Calculated properties

Crystal & Space group & Case & Method & Remark & Result & measured \\
\hline
Cs4Fe2Ga3Cr3O16 & P-4, tetragonal & - & r²SCAN+U & - & formation energy -1.91 eV per atom & - \\
ordered Cs2TeSe1.5S0.5(1-10) slab & P1, triclinic & - & r²SCAN+rVV10 & - & surface energy 0.28 J/m² & - \\
LiCr(TeO3)2 & P21 & (011) surface & r²SCAN+U & - & surface energy 0.72 J/m² & - \\
V5MoSi2 & P-4m2 & - & r²SCAN & - & density 6.46 g/cm³; energy above competing phases 2 meV/atom; cohesive energy 5.29 eV/atom; states at Fermi level 1.12 per eV per atom & - \\
K2HfTe2Cl & P-3m1, trigonal & - & PBEsol & - & volume 29.7 Å³ per atom & - \\
Cs8Sb & I4/m & (100) surface & r²SCAN & perhaps lowered by a distortion & surface energy 0.05 J/m² & - \\
PbCu2WO6 & Cmcm, orthorhombic & - & r²SCAN+U & without scattering by spins & lattice thermal conductivity along a at 300 K by the Boltzmann equation in r2SCAN+U 2.48 W/(m K); lattice thermal conductivity along b at 300 K by the Boltzmann equation in r2SCAN+U 1.39 W/(m K); lattice thermal conductivity along c at 300 K by the Boltzmann equation in r2SCAN+U 4.50 W/(m K); lattice thermal conductivity in its best direction at 300 K by the Boltzmann equation in r2SCAN+U 4.50 W/(m K); mean lattice thermal conductivity with one isotope of each element at 300 K by the Boltzmann equation in r2SCAN+U 2.80 W/(m K) & - \\
WO3 & P63cm & - & HSE06 & - & net magnetic moment 0.00 μB per atom & - \\
Lu2CrTh3O12 & Cm, monoclinic & - & r²SCAN & - & lattice thermal conductivity in its best direction at 300 K by the Boltzmann equation in r2SCAN 2.62 W/(m K) & - \\
Nb2VB6 & R-3m, rhombohedral & - & r²SCAN & - & bulk modulus 272 GPa & - \\
NH4In8(PH4)I10 & P1, triclinic & - & r²SCAN & - & electronic permittivity by r2SCAN 6.65 & - \\
ordered W0.5Mo0.5TeS(110) slab & Pmn21, orthorhombic & - & r²SCAN+rVV10 & - & surface energy 0.62 J/m² & - \\
BiInS2(01-12) slab & P-3m1, trigonal & - & r²SCAN+rVV10 & - & surface energy 0.21 J/m² & - \\
BSO4F & P3 & - & r²SCAN, of the electrons alone, at long wavelengths & - & birefringence 0.051; refractive index 1.488 & - \\
Gd3ScO6 & Cmc21, orthorhombic & - & r²SCAN & the magnetic order is undecided & net magnetic moment 0.00 μB per atom & - \\
RbO2 & I4/mmm, tetragonal & - & r²SCAN+rVV10 & - & formation energy -0.97 eV per atom & RbO2 (CaC2 type, I4/mmm): formation enthalpy -288 kJ/mol \\
LaHS & P-6m2, hexagonal & - & r²SCAN & - & net magnetic moment 0.00 μB per atom & - \\
Cs2WOF6(110) slab & Cm, monoclinic & - & r²SCAN & perhaps lowered by a distortion & surface energy 0.10 J/m² & - \\
ordered Zr0.75Ti0.25O2 & I-42m, tetragonal & - & HSE06 & - & theoretical band gap 5.20 eV & - \\
RaHfO3 & Pm-3m, cubic & - & HSE06 & - & volume 15.0 Å³ per atom & - \\
Bi2Mg6Al3SbTe6 & P31m, trigonal & - & r²SCAN+rVV10 & - & volume 32.5 Å³ per atom & - \\
LiSbO2 & C2/c, monoclinic & - & r²SCAN & - & shear modulus 19 GPa; Young's modulus 45 GPa & - \\
VSiO4 & Cmcm & - & HSE06 & - & theoretical band gap 3.49 eV & - \\
In4Se3S2(100) slab & C2/m, monoclinic & - & r²SCAN+rVV10 & - & work function 4.97 eV & - \\
Ca3Sc4O8 & Cmcm, orthorhombic & - & r²SCAN, for the best-conducting or the mean polarisation & - & energy of the lowest plasmon for the best-conducting or the mean polarisation 2.16 eV & - \\
NaBa4Be2Ti2B6O18Cl3 & P42nm & - & PBEsol & - & density 3.72 g/cm³ & - \\
Mg2InN & P-3m1 & - & PBEsol & - & volume 16.8 Å³ per atom & - \\
Al3S4 & Fd-3m, cubic & spin-orbit: if heavy & isotropic Eliashberg theory in r²SCAN & - & superconducting temperature by isotropic Eliashberg theory 0.4 K & - \\
BeSiAs2 & P-4m2, tetragonal & start: r²SCAN & GW (G0W0 from r²SCAN) & - & theoretical band gap 1.63 eV & - \\
Zn8Se7S & F-43m & - & a calculation of effective masses (r²SCAN on HSE06's structure, without spin-orbit coupling) & - & holes' distance to the next band at their edge 0.00 eV & - \\
Ca4SnTe5 & R-3m, rhombohedral & - & r²SCAN+rVV10 & - & formation energy -1.58 eV per atom & - \\
Lu2Zn5Hf5F36 & P-1, triclinic & - & PBE0 & - & net magnetic moment 0.00 μB per atom & - \\